First-principles data

nitrogen solute at the Σ9 (114)[1-10] coincidence-site-lattice symmetric tilt boundary in bcc molybdenum, one solute atom per 0.84 nm² by DFT (PBEsol) (remark: only its sign in r2SCAN was checked against measurements) => Rice-Wang change in the work of separation per solute atom (negative if embrittling) (solute left where the cleavage finds it) -0.01 eV